Calculated properties

crystal, space group, system, functional, remark, result
Sr4Ti3O10, I4/mmm, Bi-for-Ti substitution (Bi_Ti), "r2SCAN, against HSE06's band edges", -, donor ionization energy ΔED from the conduction band edge 0.76 eV; deepest defect level measured from the nearest band edge 0.76 eV
(10-17) CaHfO3 surface, R-3, -, r²SCAN, -, surface energy σ 1.10 J/m2
Ag2HfF6, P-62m, -, r²SCAN, -, net spin moment 0.00 μ_B/atom
MgHgTe2, R3m, interstitial Zn, a hydrogen-like model (on r2SCAN+rVV10's band mass), a hydrogen-like estimate, donor ionization energy ΔED from the conduction band edge 0.01 eV; deepest defect level measured from the nearest band edge 0.03 eV
AgCNO, Cmcm, -, r2SCAN+rVV10, -, net spin moment 0.00 μ_B/atom
spinel Y2MgTe4, -, -, r2SCAN+rVV10, -, shear modulus G 15 GPa; Young's modulus of elasticity 39 GPa
Ti3GaC, Cmcm, interstitial B atom (B_i), r²SCAN, -, Eb of one added B atom -1.02 eV; ΔV on adding one B atom 8.5 Å3; change in total cell magnetisation on addition of one boron atom 0.00 μB
NaHf3N4, P6_3/mmc, -, GGA-PBEsol, -, K0 163 GPa
Er3NiGaS7, P63, -, r2SCAN+rVV10, -, E_form -1.78 eV atom⁻¹
hexagonal CrSi2, -, -, r²SCAN, -, calculated band gap volume deformation potential -0.43 eV; dE_g/dP 2.0 meV per GPa; calculated volume deformation potential of the minimum direct band gap -1.20 eV
(312) V6CrSi surface, Pm-3, -, r²SCAN, -, surface energy σ 2.86 J/m2
MgIn2GeN4, Pmn2_1, -, optB86b-vdW, -, mass per unit volume 5.78 g/cm3; formation energy ΔEcp relative to the most competing phases 18 meV atom⁻¹